* lead tin titanium oxide (Pb2SnTiO6) (#225): GGA-PBE (remark: doubtful) hole mass (harmonic mean over directions) 0.833 m_e
* intermetallic Ti2CuAl (#47): GGA-PBE (remark: doubtful) mean Fermi velocity 3.005 10⁵ m/s
* intermetallic La2V6Co11 (#166): GGA-PBE largest spin moment on one atom 1.670 μB
* GeY2Sb2Te7 (#156): rVV10 hole mass (harmonic mean over directions) 0.324 m_e